Computed values

Compound	Symmetry	Case	experimental value	Method	Remark	Result
Fe1 Ir2	P-3m1, No. 164	Ru_Fe defect, 1-in-9 replacement	-	PBEsol+DMFT	-	largest lasting moment of a d shell in the paramagnet 1.788 μB; largest instantaneous moment of a d shell 2.413 μB
H2 Hf1 Te1	R3m, No. 160	I_Te defect, 1-in-16 replacement	-	HSE06	doubtful	substitution energy 1.36 eV
Ca1 O8 P2 Ti1	C2/m, No. 12	P_i× defect, 36-atom supercell, referenced to the pure elements	-	PBEsol	-	formation energy 3.47 eV
C4 Nb2 Ti3 (001)	C2/m, No. 12	13.1 Å thick layer	-	PET-OMat-S (machine-learned potential)	-	surface energy 1.93 J/m2
AgSn5Sb4	I4/mmm	(100) surface, 12.0 Å film	-	HSE06	doubtful: it includes the strain energy of another functional's geometry	surface energy 0.21 J/m2
Ga2 V3 (100)	P4/mbm, No. 127	9.8 Å thick layer	-	PBEsol	-	surface energy 2.60 J/m2
Ge1 N1 Sr2 Zn1 (010)	P2_1/m, No. 11	3.8 Å thick layer	-	HISS	doubtful: it includes the strain energy of another functional's geometry	surface energy 0.64 J/m2
Ag2 Ba3 Mg1	P4/mmm, No. 123	Pt_Ag defect, 1-in-8 replacement	-	PET-MAD-S 1.6 (machine-learned potential)	-	substitution energy -1.18 eV
Ca1 Sc4 Zn5 (110)	P4/mmm, No. 123	4.7 Å thick layer	-	HSE06	-	density of states within about 0.2 eV of the Fermi level 0.932 states/eV per atom
Al1 O6 Sc1 V2	R3, No. 146	Va_Al× defect, simulation box of 40 atoms	-	r2SCAN	-	mean outward shift of the defect site's first shell of neighbours 0.224 Å; largest shift of a host atom 0.287 Å
LaOBr	-	(101) film, about 14 Å thick	-	PBEsol	-	electron affinity 1.06 eV
N5 Sc4 Y1	C2/m, No. 12	-	-	MACE-MPA-0 (machine-learned potential)	-	lowest optical phonon at the zone centre (negative if imaginary) 166.9 cm⁻¹
Co6 Ni1 Pd1	P3m1, No. 156	-	-	HSEsol	doubtful: the run may have ended in a false, metastable or unconverged electronic or spin state	net magnetic moment 1.56 μB/atom
famatinite-type Cu3SbSe4	-	Te_Sb defect, 1-in-4 replacement	-	r2SCAN	-	lattice constant a 5.673 Å; lattice constant c 11.32 Å; mean distance from the doped site to its 4 nearest neighbours 2.712 Å; change in volume per atom 0.526 %
germanium disulphide	P4_2/nmc, No. 137	-	GeS2 (amorphous): optical gap = 3.2 eV (298 K, approximate)	DD-PBE0	-	calculated widest gap near the Fermi level 2.526 eV; calculated gap between filled and empty levels 2.526 eV
Co1 Hf1 In5	P4/mmm, No. 123	-	-	HSE06	-	density of states within about 0.4 eV of the Fermi level 0.357 states/eV per atom
Ge2 Ni2 Sr1 (101)	I4/mmm, No. 139	11.5 Å thick layer	-	PBEsol	-	work function 4.41 eV
Pt2 Se3 Te3 Ti1	P3m1, No. 156	Bi_Te defect (site 3 of 3), 1-in-12 replacement	-	r²SCAN+D3(BJ)	-	substitution energy 0.27 eV
Ag6 Ca1 Sr1	Pmm2, No. 25	-	-	PET-OMat-S (machine-learned potential)	-	shear modulus (Hill average) 15.48 GPa; Young's modulus (Hill average) 40.64 GPa; Poisson's ratio (Hill average) 0.313; longitudinal speed of sound in a polycrystal 2.877 km/s; transverse speed of sound in a polycrystal 1.500 km/s; elastic Debye temperature 174.7 K
Hf3Zr2S9Te	-	sheet	-	optB88-vdW	doubtful	electron affinity 5.26 eV
Mo1 Nb4 W1	P2/m, No. 10	-	-	PBEsol	-	volume 16.7 Å³/atom
Hf4 N5 Ti1 (100)	I4/m, No. 87	7.0 Å thick layer	-	r2SCAN	-	calculated band gap 0.00 eV
Tl3Cu3Ta2S8	P1	As substituting for S (site 1 of 4), 1 in 16	-	HSE06	-	calculated widest gap near the Fermi level 1.622 eV; calculated gap between filled and empty levels 0.990 eV; net spin moment of the cell 1 μB; largest spin moment on one atom 0.304 μB
Mg1 O4 V2	P3m1, No. 156	-	-	r2SCAN	-	formation energy -2.74 eV/atom